{"formula": "amorphous indium-zinc oxide (1:2 In:Zn)", "case": "hydroxyl's H at interstitial H (charge +1)", "xc": "HSE06 on r2SCAN geometries", "remark": "such values missed their lab check, which had only other elements; a learned potential made the glass; some sites aren't minima in HSE06; some sites include a lasting rearrangement of the glass", "size of the quadrupole coupling C_Q of ²H (mean over 27 sites) [MHz]": 0.228, "size of the quadrupole coupling C_Q of ²H (lowest of 27 sites) [MHz]": 0.090, "size of the quadrupole coupling C_Q of ²H (highest of 27 sites) [MHz]": 0.304, "scatter (1σ) of the size of the quadrupole coupling C_Q of ²H (over 27 sites) [MHz]": 0.065, "size of the quadrupole coupling C_Q of ²H (mean over the 3 sites where its O is bonded to 2 In) [MHz]": 0.224, "size of the quadrupole coupling C_Q of ²H (mean over the 6 sites where its O is bonded to 2 In and 1 Zn) [MHz]": 0.221}
{"formula": "ZrF4(100) in the β phase", "case": "ligand transfer F* + Al(CH3)3 → CH3* + AlF(CH3)2, which hands CH3 to a top Zr atom (originally bonded to 6 F; already with 1 CH3 in place of as many F), periodic surface cell, 1.54 nm² in area", "xc": "HSE06-D3(BJ)//r2SCAN+rVV10", "remark": "r2SCAN+rVV10 missed its lab check on barriers; a lower path may exist; a more strongly bound state lies off this path; the product has a lower form", "overall barrier (largest rise from any state to a later one, desorption included) [eV]": 1.91}
{"formula": "amorphous InGaZnO4 with a surface OH density of 6.9 nm⁻²", "case": "F atom (in F4W; bonded to W) of the adsorbed product of the step O-H* + O-WF5* → (O)2WF4* + HF (earlier: WF6 binds at O-H and loses F as HF), adsorbed at a surface density of 0.86 × 10¹⁴ per cm²", "xc": "r2SCAN+rVV10", "remark": "one small patch, and a learned potential made the glass; the surface is metastable, as it has a lower form; the product may have lower forms", "bond length F-W [Å]": 1.85, "height above the adsorbate-free surface's top heavy atom [Å]": 1.9}
{"formula": "Si3H8* → SiH3SiH2SiH2* + H* on the Si-terminated NbSi2(10-12) surface with 7.8 CH3/nm² preadsorbed", "case": "slab area 1.53 × 10⁻¹⁴ cm² per cell", "xc": "r2SCAN+rVV10//rev-vdW-DF2", "remark": "the same calculation in rev-vdW-DF2 missed its lab check on clean surfaces' barriers; the surface itself rearranges; an adsorbed state may be short-lived; may include a further rebuilding of the surface; getting through the layer probably has a higher barrier; the top lies below the separated reactants or products", "reverse activation barrier from the separately adsorbed products [eV]": 0.30}